Computed values

an independent-particle absorption spectrum (r2SCAN+rVV10, shifted to HSE06's gap) gives Ag2GeTe3 [Cc] (gap: HSE06, wavelength: 589, thickness: 500) a calculated absorption onset relative to the band gap of 0.02 eV, a polarization anisotropy of the absorption onset of 0.08 eV, a linear absorption coefficient at a wavelength of 589 nm of 27.02 per μm, a theoretical maximum solar cell efficiency for a film 500 nm thick of 13.8 %, a n(589 nm) of 3.04 and a birefringence Δn at 589 nm of 0.312.
an independent-particle absorption spectrum (r2SCAN, shifted to HSE06's gap) gives NaLi2Zn3P3 [R3m] (gap: HSE06, wavelength: 589, thickness: 500) a calculated absorption onset relative to the band gap of 0.19 eV, a polarization anisotropy of the absorption onset of 0.12 eV, a linear absorption coefficient at a wavelength of 589 nm of 0.74 per μm and a theoretical maximum solar cell efficiency for a film 500 nm thick of 17.4 %.
an independent-particle absorption spectrum (r2SCAN, shifted to HSE06's gap) gives Ba2CdO2S [R3m] (gap: HSE06, wavelength: 589, thickness: 500) a calculated absorption onset relative to the band gap of 0.07 eV, a polarization anisotropy of the absorption onset of 0.14 eV, a linear absorption coefficient at a wavelength of 589 nm of 0.00 per μm, a theoretical maximum solar cell efficiency for a film 500 nm thick of 2.8 % and an Abbe number Vd of 17.1.
an independent-particle absorption spectrum (r2SCAN+rVV10, shifted to HSE06's gap) predicts that CaCl4Ge2 [P-3m1] (gap: HSE06, wavelength: 589, thickness: 500) has a calculated absorption onset relative to the band gap of 0.00 eV, a polarization anisotropy of the absorption onset of 3.27 eV, a linear absorption coefficient at a wavelength of 589 nm of 6.04 per μm, a theoretical maximum solar cell efficiency for a film 500 nm thick of 33.4 %, a n(589 nm) of 2.14 and a birefringence Δn at 589 nm of 0.223.
an independent-particle absorption spectrum (r2SCAN, shifted to HSE06's gap) predicts that MoNaS2 [P-1] (gap: HSE06, wavelength: 589, thickness: 500) has a calculated absorption onset relative to the band gap of 0.04 eV, a polarization anisotropy of the absorption onset of 0.24 eV, a linear absorption coefficient at a wavelength of 589 nm of 16.60 per μm and a theoretical maximum solar cell efficiency for a film 500 nm thick of 30.0 %.
an independent-particle absorption spectrum (r2SCAN, shifted to G0W0's gap) gives BaN8OSi6 [Pnnm] (gap: G0W0, wavelength: 589, thickness: 500) a calculated absorption onset relative to the band gap of 0.63 eV, a n(589 nm) of 1.92 and a birefringence Δn at 589 nm of 0.018.
an independent-particle absorption spectrum (r2SCAN+rVV10, shifted to HSE06's gap) predicts that Se2TlY [R-3m] (gap: HSE06, wavelength: 589, thickness: 500) has a calculated absorption onset relative to the band gap of 1.11 eV, a polarization anisotropy of the absorption onset of 0.05 eV, a linear absorption coefficient at a wavelength of 589 nm of 0.00 per μm and a theoretical maximum solar cell efficiency for a film 500 nm thick of 3.9 %.
an independent-particle absorption spectrum (r2SCAN+rVV10, shifted to HSE06's gap) gives RbLu2F7 [Pmmn] (gap: HSE06, wavelength: 589, thickness: 500) a calculated absorption onset relative to the band gap of 0.32 eV, a polarization anisotropy of the absorption onset of 0.46 eV, a linear absorption coefficient at a wavelength of 589 nm of 0.00 per μm, a theoretical maximum solar cell efficiency for a film 500 nm thick of 0.0 %, a n(589 nm) of 1.60 and a birefringence Δn at 589 nm of 0.029.
an independent-particle absorption spectrum (r2SCAN, shifted to HSE06's gap) predicts that BiCs2F6Li [Fm-3m] (gap: HSE06, wavelength: 589, thickness: 500) has a calculated absorption onset relative to the band gap of 0.57 eV, a polarization anisotropy of the absorption onset of 0.00 eV, a linear absorption coefficient at a wavelength of 589 nm of 0.00 per μm, a theoretical maximum solar cell efficiency for a film 500 nm thick of 0.0 %, a n(589 nm) of 1.65 and a birefringence Δn at 589 nm of 0.000.
an independent-particle absorption spectrum (r2SCAN+rVV10, shifted to HSE06's gap) gives K2S11Si5 [P1] (gap: HSE06, wavelength: 589, thickness: 500) a calculated absorption onset relative to the band gap of 0.18 eV, a n(589 nm) of 2.29 and a birefringence Δn at 589 nm of 0.045.
an independent-particle absorption spectrum (r2SCAN+rVV10, shifted to G0W0's gap) gives Cl2I2Ta [Immm] (gap: G0W0, wavelength: 450, thickness: 500) a calculated absorption onset relative to the band gap of 0.59 eV, a n(450 nm) of 2.74 and a birefringence Δn at 450 nm of 0.431.
an independent-particle absorption spectrum (r2SCAN+rVV10, shifted to HSE06's gap) gives PoSeS [P3m1] (gap: HSE06, wavelength: 589, thickness: 500) a calculated absorption onset relative to the band gap of 0.44 eV, a polarization anisotropy of the absorption onset of 0.20 eV, a linear absorption coefficient at a wavelength of 589 nm of 16.66 per μm and a theoretical maximum solar cell efficiency for a film 500 nm thick of 21.9 %.
an independent-particle absorption spectrum (r2SCAN+rVV10, shifted to HSE06's gap) predicts that spinel Lu2MgSe4 (gap: HSE06, wavelength: 589, thickness: 500) has a calculated absorption onset relative to the band gap of 0.95 eV, a polarization anisotropy of the absorption onset of 0.00 eV, a linear absorption coefficient at a wavelength of 589 nm of 0.00 per μm, a theoretical maximum solar cell efficiency for a film 500 nm thick of 3.3 %, a n(589 nm) of 2.56 and a birefringence Δn at 589 nm of 0.000.
an independent-particle absorption spectrum (r2SCAN+rVV10, shifted to HSE06's gap) predicts that LiAlS2 [Pmc21] (gap: HSE06, wavelength: 589, thickness: 500) has a calculated absorption onset relative to the band gap of 0.45 eV, a polarization anisotropy of the absorption onset of 0.53 eV, a linear absorption coefficient at a wavelength of 589 nm of 0.00 per μm, a theoretical maximum solar cell efficiency for a film 500 nm thick of 0.0 %, a n(589 nm) of 2.09 and a birefringence Δn at 589 nm of 0.027.
an independent-particle absorption spectrum (r2SCAN, shifted to G0W0's gap) gives ZrCuSiAs-type AsLaOZn [P4/nmm] (gap: G0W0, wavelength: 808, thickness: 500) a calculated absorption onset relative to the band gap of 1.21 eV, a n(808 nm) of 2.99 and a birefringence Δn at 808 nm of 0.205.
an independent-particle absorption spectrum (r2SCAN+U, shifted to HSE06's gap) gives K6Mn7O18Sb3 [P-1] (gap: HSE06, wavelength: 589, thickness: 500) a calculated absorption onset relative to the band gap of 0.00 eV, a n(589 nm) of 1.84 and a birefringence Δn at 589 nm of 0.075.